{"compound": "Y3MgRu2 intermetallic", "space_group": "P4/mmm, No. 123", "method": "DFT (r2SCAN)", "atomic volume [Å³ per atom]": 23}
{"compound": "Sr5LaO6 (strontium lanthanum oxide)", "space_group": "C2/m, No. 12", "system": "(11-1) surface plane", "method": "DFT (r2SCAN)", "γ_surf [J m-2]": 0.6}
{"compound": "Ni2Te4Br", "space_group": "Cmcm, No. 63", "method": "r2SCAN+rVV10", "incompressibility [GPa]": 33}
{"compound": "Zr2Zn2Al", "space_group": "Cmmm", "system": "(150) surface", "method": "DFT (r2SCAN)", "work function [eV]": 4.3}